First-principles data

crystal & symmetry & case & functional & result \\
\hline
NiAuO$_2$ & #194 & - & MACE-MPA-0 (machine-learned potential) & minimum optical phonon frequency ω$_{min}$ at the Γ point (imaginary modes negative) 53.51 cm-1 \\
ordered Al$_{0.25}$In$_{0.75}$N & #221 & - & DFT-LDA & minimum optical phonon frequency ω$_{min}$ at the Γ point (imaginary modes negative) -228.4 cm-1 \\
SnHgLi$_2$SeTe$_3$ & #8 & uniaxially strained by +0.8% along [010] & r2SCAN meta-GGA & minimum optical phonon frequency ω$_{min}$ at the Γ point (imaginary modes negative) 31.64 cm-1 \\
Ag$_3$ZrSc$_2$ & #123 & - & DFT (PBEsol) & minimum optical phonon frequency ω$_{min}$ at the Γ point (imaginary modes negative) 75.47 cm-1 \\
Mn$_2$SrSb$_2$ & #139 & P = 0.5 GPa & r2SCAN meta-GGA & minimum optical phonon frequency ω$_{min}$ at the Γ point (imaginary modes negative) 72.74 cm-1 \\
CuIrSr$_2$ & #160 & - & HSE06 hybrid DFT & minimum optical phonon frequency ω$_{min}$ at the Γ point (imaginary modes negative) 80.32 cm-1 \\
CaAuAgGe2 & I-4m2 & - & r2SCAN meta-GGA & minimum optical phonon frequency ω$_{min}$ at the Γ point (imaginary modes negative) 47.30 cm-1 \\
ordered Ba$_{0.5}$Sr$_{0.5}$ScS$_3$ & #8 & - & r2SCAN meta-GGA & minimum optical phonon frequency ω$_{min}$ at the Γ point (imaginary modes negative) 71.92 cm-1; average electronic part of the relative permittivity 5.424; orientationally averaged refractive index in the long-wavelength limit 2.329 \\
YTi2N3 & I4/mmm & - & SevenNet-0 (machine-learned potential) & minimum optical phonon frequency ω$_{min}$ at the Γ point (imaginary modes negative) 154.1 cm-1 \\
GePb$_2$Te$_3$ & #164 & - & DFT (PBEsol) & minimum optical phonon frequency ω$_{min}$ at the Γ point (imaginary modes negative) 24.43 cm-1 \\
zircon-type VScO$_4$ & - & P = 6 GPa & DFT-LDA & minimum optical phonon frequency ω$_{min}$ at the Γ point (imaginary modes negative) 46.28 cm-1; average electronic part of the relative permittivity 5.184; orientationally averaged refractive index in the long-wavelength limit 2.277; birefringence Δn (n$_e$ − n$_o$) 0.201 \\
BaPbI & R-3m & +3% uniaxial strain along [11-20] & MACE-MPA-0+D3(BJ) (machine-learned potential) & minimum optical phonon frequency ω$_{min}$ at the Γ point (imaginary modes negative) 35.67 cm-1 \\